{"formula": "oxidative addition of the H3Si–Cl bond to AlH", "xc": "CCSD(T) at the basis limit", "precursor complex binding energy [kJ/mol]": 14.32, "barrier to insertion [kJ/mol]": 34.76, "ΔrE [kJ/mol]": -188.80}